Calculated properties

CdGaSbS (R3m, no. 160) / strained cells' levels (r2SCAN, without spin-orbit coupling) / electrons' deformation potential 4.2 eV
SiTeS (P21/c, no. 14) / strained cells' levels (r2SCAN, without spin-orbit coupling) / electrons' deformation potential 0.9 eV
HgCd4Ga2Se8 (I-4m2, no. 119), temperature: 600, bands: hse06, carriers: electrons, doping: 19 / strained cells' levels (r2SCAN, without spin-orbit coupling) / electrons' deformation potential 4.5 eV
BeCdSi2As4 (I-4) / strained cells' levels (r2SCAN, without spin-orbit coupling) / electrons' deformation potential 2.5 eV